Computed values

We ran r2SCAN on GaB5N3P3 in Amm2 and found that its calculated E_g is 0.00 eV.
We ran HSE06@PBE on MgCdSe2 in P63mc, no. 186 and found that its calculated E_g is 2.06 eV.
When AlAs in Pa-3 is calculated with AM05, the calculated E_g is 0.30 eV. In the lab, AlAs (phase not stated) shows a band gap of 2.2 eV (at 0 or 4 K).
We ran PBE on Hf3CrN4 in Pm-3m, no. 221 and found that its calculated E_g is 0.00 eV.